At the r2SCAN on HSE06 geometries level, Pd on Ti's site in rutile TiO2 [P42/mnm] (charge -2, spin 1, about D2h symmetry, nucleus: Ti with 6 O at 1.86 to 2.00 Å, 3.57 Å from the atom with the most spin, mean of 4 alike) (remark: not checked against measurements) shows a quadrupole coupling eQVzz/h of ⁴⁷Ti of -27.9 MHz.